When the (11-22) hexagonal BiPd2Te surface (space group P-6m2, no. 187) is calculated with DFT (r2SCAN), the surface energy σ is 0.58 J/m2.
We ran r²SCAN+rVV10 on the (100) orthorhombic InAu3 surface (space group Pmmn, no. 59) and found that its surface energy σ is 1.05 J/m2.
We ran DFT (r2SCAN) on the (131) CaIrO3-type MgNaF3 surface and found that its surface energy σ is 0.72 J/m2.
We ran DFT (PBE) on the (110) cubic AlPt2Li surface (space group Fm-3m, no. 225) and found that its surface energy σ is 1.28 J/m2.